DFT results

crystal & symmetry & theory & density of states within about 0.2 eV of the Fermi level [states/eV per atom] & shear modulus (Hill average) [GPa] & Young's modulus (Hill average) [GPa] & elastic constant C11 [GPa] & elastic constant C12 [GPa] & elastic constant C13 [GPa] \\
\hline
Zr$_6$MoRh & #139 & PBEsol & 1.053 & 46.50 & 123.7 & 182.8 & 111.4 & 87.16 \\